DFT results

When CsY3Zr5N9 (P3m1) (face: (0 1 6)) is calculated with a learned potential, on slabs that it relaxed and DFT didn't, the share of the equilibrium shape on its main form of face, from slabs that a learned potential relaxed and DFT didn't is 68 %, the elongation of the equilibrium shape, from slabs that a learned potential relaxed and DFT didn't is 1, the sphericity of the equilibrium shape, from slabs that a learned potential relaxed and DFT didn't is 0.58 and the share of the equilibrium shape on {016}, from slabs that a learned potential relaxed and DFT didn't is 32 %.
When Ga₂Zr₅Sc₃C₅Br (R3m) is calculated with a learned potential, on slabs that it relaxed and DFT didn't, the share of the equilibrium shape on its main form of face, from slabs that a learned potential relaxed and DFT didn't is 61 %, the elongation of the equilibrium shape, from slabs that a learned potential relaxed and DFT didn't is 1 and the sphericity of the equilibrium shape, from slabs that a learned potential relaxed and DFT didn't is 0.70.